tetragonal AlCo3Ga2 (P4/mmm)
functional: GGA-PBEsol
lattice constant a: 2.837 Å
lattice constant c: 8.484 Å

BaMoF6 (R-3m), (11-20) surface, 3.7 Å film
functional: r²SCAN
electron affinity: 4.63 eV